First-principles data

compound	space group	case	theory	calculated energy band gap [eV]	lab value
Ti3S	Cmcm	nonmagnetic calculation	r2SCAN	0.00	Ti3S (phase not stated): band gap = 0 eV (metallic, no gap)